Computed values

1. HfZr2Cu [P4/mmm]: DFT-r2SCAN density of states N(E) averaged over approximately EF ± 0.4 eV 0.852 states/eV per atom
2. Cu3Au-type Ni3In, Ge dopant on an In site (GeIn), dopant: Ge, 25%: MS-PBEl density of states N(E) averaged over approximately EF ± 0.4 eV 0.666 states/eV per atom, spin polarisation near the Fermi level -41.12 %, total spin magnetic moment of the cell 3.241 Bohr magnetons, maximum local spin moment 0.307 Bohr magnetons
3. delta-AuSn [P63/mmc], Ru substituting for Au, 1 in 16: DFT-HSE06 density of states N(E) averaged over approximately EF ± 0.4 eV 0.303 states/eV per atom
4. GaSiTe4 [I-4]: DFT-PBEsol density of states N(E) averaged over approximately EF ± 0.4 eV 0.535 states/eV per atom
5. Ti2CuH2 [I4/mmm]: DFT-HSE06 density of states N(E) averaged over approximately EF ± 0.4 eV 0.372 states/eV per atom
6. CaScPt2Ga2 [P-3m1]: DFT-PBEsol density of states N(E) averaged over approximately EF ± 0.4 eV 0.588 states/eV per atom
7. NbSn2Se6 [C2/m]: DFT (LDA) density of states N(E) averaged over approximately EF ± 0.4 eV 0.350 states/eV per atom
8. Sn3InGe11C3 [P1], far configuration: DFT-r2SCAN density of states N(E) averaged over approximately EF ± 0.4 eV 0.124 states/eV per atom